GeAl2SnO6 (space group R3) by PBEsol -> hole effective mass (harmonic mean over directions) 1.843 m_0